Computed values

Compound; Space group; Case; Method; Remark; Maximum zone-center phonon frequency (no LO-TO splitting) [1/cm]
rhombohedral AgCaISe; #166; -; HSE06+D3; without LO-TO splitting; 238
Li2HgSiS3Te; Cm; -; HSE06; without LO-TO splitting; 524
K3LuNb2O8; P-3m1; -; r2SCAN; without LO-TO splitting; 897
HfIrCu; Cmcm; -1.6% biaxial strain in the (010) plane; PBEsol; without LO-TO splitting; 260
orthorhombic Al2In2NSb3; #25; -; PET-OMat-S (machine-learned potential); without LO-TO splitting; 350
rhombohedral Cd4HgSSe4; #160; -; Stillinger-Weber (force field); without LO-TO splitting; 358
rhombohedral Ge8InMg3; #166; -; MACE-MPA-0 (machine-learned potential); without LO-TO splitting; 215
tetragonal PbTe2; #140; +6.75% shear strain between [110] and [001]; HSE06; without LO-TO splitting; 187
rhombohedral GeS5Sn4; #166; -; MACE-MPA-0 (machine-learned potential); without LO-TO splitting; 237
ScAgO2; P63/mmc; at 8 GPa; PET-OMAD-S (machine-learned potential); without LO-TO splitting; 718
InTeS; Cmcm; at 3 GPa; PBEsol; "doubtful: the k-mesh, or the interpolation on it, may be too coarse; without LO-TO splitting"; 256
rhombohedral AlLaPt2; #166; -; r2SCAN; without LO-TO splitting; 314
Cd2HgS2Se; Imm2; -; PBEsol; without LO-TO splitting; 280
TaNb; Fd-3m; -; PET-OMat-S (machine-learned potential); without LO-TO splitting; 190
cubic HfRuSn; #216; -; vdW-DF3-opt1; without LO-TO splitting; 160
CdBe3SeTe3; R3m; at 2 GPa; r2SCAN; without LO-TO splitting; 544
hexagonal BrHIY; #186; +2% uniaxial strain along [0001], other dimensions held; rVV10; without LO-TO splitting; 979
BaCo2Sb2; I4/mmm; on the lattice of BaRh2Sb2; PBEsol; without LO-TO splitting; 233
rhombohedral F6SrTi; #166; -; SevenNet-0 (machine-learned potential); without LO-TO splitting; 594
rhombohedral As6Ga5In3P2; #160; at 2 GPa; r2SCAN; without LO-TO splitting; 373
Sc2Se3; C2/c; -; PBEsol; without LO-TO splitting; 304
orthorhombic CdClI3Rb2; #71; -; PBEsol; without LO-TO splitting; 204
tetragonal GdOSe2Te; #129; -; PET-OMat-S (machine-learned potential); without LO-TO splitting; 435
trigonal Au2LaP2Sr; #164; on the lattice of SrLaPt2P2; PET-MAD-S 1.6 (machine-learned potential); without LO-TO splitting; 277